## CaSnSeO6 [P312]
r²SCAN results
lattice constant a: 5.129 Å
lattice constant c: 5.007 Å
density: 4.858 g/cm³
mean distance to the nearest neighbour: 1.906 Å
mean distance from Se to its 6 nearest neighbours: 1.815 Å

## NbOCl₂Br [C2], neutral O vacancy, 30-site supercell
rVV10 results
largest shift of a host atom: 0.348 Å

## La₃BiSe₂ [P-3m1], S replacing Se, 1 out of 8
r2SCAN+D4 results
density of states within about 0.4 eV of the Fermi level: 0.484 states/eV per atom

## RuPt₅Pd₄ [P4/mmm]
HSE results
remark: doubtful: it includes the strain energy of another functional's geometry
formation energy: -0.03 eV/atom